r2SCAN meta-GGA run on nickel monosilicide [Pnma, no. 62], MnP-type structure, axes b < a < c, in tension along [100], other stresses relaxed (remark: this method missed its lab check; not well converged with the k-mesh, so an early peak may not be real) finished: theoretical strength as a fraction of the modulus of elasticity E = 0.029
r2SCAN meta-GGA run on indium metal [I4/mmm, no. 139], body-centred tetragonal structure, in tension along [100], other stresses relaxed (remark: this method missed its lab check; in r2SCAN the structure is unstable, or nearly so, even before it's strained; so low a stress is rough, and there may be a later peak; the functionals may not fail in the same way; earlier instabilities weren't tested) finished: theoretical strength as a fraction of the modulus of elasticity E = 0.012
r2SCAN meta-GGA run on silicon(IV) oxide [P3_121, no. 152], α-quartz structure, in tension along [10-1-1], other stresses relaxed (remark: this method missed its lab check; the functionals may not fail in the same way; the indices depend on the axes' setting, which may be turned 180° about c from the usual one) finished: theoretical strength as a fraction of the modulus of elasticity E = 0.040